| Crystal | Symmetry | Case | Theory | Remark | Result |
|---|---|---|---|---|---|
| amorphous 1:3:2 indium-gallium-zinc oxide | - | H atom (neighbours Ga at 1.69 Å (which has 3 O), In at 1.99 Å (4 O); nearest O at 2.69 and 2.77 Å) at an O vacancy holding two H (charge +2; as one H on metal and a hydroxyl; the missing O was bonded to 2 In, 1 Ga and 1 Zn; nearest metals Ga at 1.7 Å, In at 2.2 Å, Zn at 2.6 Å, In at 2.7 Å and Ga at 3.7 Å) | DFT-r2SCAN | such values missed their lab check, which had only other elements; a learned potential made the glass | quadrupole coupling C_Q of ²H 0.062 MHz; field-gradient asymmetry η 0.31 |
| gas-phase dissociation AlCl2(StBu)⁻ → AlCl(StBu) + Cl⁻ | - | - | ωB97M-V//ωB97X-D3(BJ) | not checked against measurements | dissociation energy at 0 K 2.42 eV |
| gas-phase RhCl(PF3)2 + Si2H6 ligand-exchange product complex before dissociation into RhH(PF3)2 and SiH3SiH2Cl | - | 2S+1 = 1 | PW6B95-D3(BJ)//ωB97X-D3(BJ) | not checked against measurements | enthalpy at 298 K relative to the separated reactants -138.0 kJ/mol |
| Ni | Fm-3m | W on Ni's site | DFT-PBEsol | - | local moment on the solute -0.2 μB; change in the total moment from the defect -5.7 μB |